DFT results

Compound & Space group & System & Functional & Remark & Computed band gap [eV] & measured \\
\hline
anti-CdCl2-type Cs2O & R-3m & at 1.5 GPa & HSE06@PBE & - & 2.9 & Cs2O (R-3m) at ambient pressure: band gap 2.0 eV (approximate) \\
cubic GaP & - & - & GW (G0W0 from PBE) & - & 2.0 & band gap 2.24 eV (p-type) \\
Cu3Au-type Cu3Pt & - & uniaxial strain ε = -1.2% along [001] & RPBE & - & 0.0 & unstrained Cu3Pt (ordered L1_2, Pm-3m): band gap 0 eV (metallic, no gap) \\
NaN3 & R-3m & +1% uniaxial strain along [0001] & LDA & - & 3.8 & - \\
NaAlGa & P4/nmm & - & GGA-PBEsol & - & 0.0 & - \\
rorisite (CaFCl) & P4/nmm & +1.5% biaxial strain in the (001) plane & HSE06@PBE & - & 7.3 & - \\
beta-LiAl & Fd-3m & +1% uniaxial strain along [110] & PBE+D3(BJ) & - & 0.0 & unstrained LiAl (NaTl type, Fd-3m): band gap 0 eV (metallic, no gap) \\
Al3Ni & P-6m2 & - & revPBE & - & 0.0 & Al3Ni (Pnma): band gap 0 eV (metallic, no gap) \\
PbCdSe2 & P-4m2 & - & LDA & - & 0.6 & - \\
Al2BP3 & I-4m2 & uniaxial strain ε = -1% along [100] & GGA-PBEsol & - & 0.7 & - \\
Au3CsS2 & P-3m1 & - & HSE06@PBE & - & 2.7 & - \\
TiS & P-6m2 & - & r²SCAN+rVV10 & - & 0.0 & - \\
rock salt MgSe & Fm-3m & ε = +3% along [110], all other strain components zero & GW (G0W0 from PBEsol) & - & 2.6 & unstrained MgSe (zincblende, F-43m): band gap 4.0 eV \\
Al2AsP & P-4m2 & - & LDA & - & 1.1 & - \\
half-Heusler TiNiGe & F-43m & at 6 GPa & PBE0 & doubtful: the run may have ended in a false, metastable or unconverged electronic or spin state & 1.5 & - \\
ZnPbSe2 & P-4m2 & - & GW (G0W0 from PBE) & - & 1.0 & - \\